## WSc$_2$C$_2$ [C2/c]
MACE-MPA-0 (machine-learned potential) results
bulk modulus: 162 GPa

## Li2SrPbBi2 [P-3m1]
SevenNet-l3i5 (machine-learned potential) results
bulk modulus: 21 GPa

## ZnHg$_2$CdS$_4$ [I$\bar{4}$2m]
DFT-PBEsol results
bulk modulus: 65 GPa

## Ga$_5$N$_2$As$_2$Sb [R3m]
DFT-PBEsol results
bulk modulus: 79 GPa

## MgCdZn2Te3S [Cm]
PET-OMAD-S (machine-learned potential) results
bulk modulus: 46 GPa

## CoRuHf$_4$ [I422]
DFT-PBEsol results
bulk modulus: 148 GPa

## KNa3Pt2H4 [P-4m2]
WC results
bulk modulus: 22 GPa

## RhAg$_2$CsF$_6$ [R$\bar{3}$]
PET-MAD-S 1.6+D3(BJ) (machine-learned potential) results
bulk modulus: 40 GPa

## CuPdCaP$_2$ [I$\bar{4}$m2]
PET-OMat-S (machine-learned potential) results
bulk modulus: 99 GPa

## In$_2$Y$_2$SeS$_5$ [Cm]
rVV10 results
bulk modulus: 40 GPa

## Pd$_2$LaBaSb$_2$ [P$\bar{3}$m1]
DFT-r2SCAN results
bulk modulus: 68 GPa

## Ba$_2$SeH$_2$ [I4/mmm]
WC results
bulk modulus: 38 GPa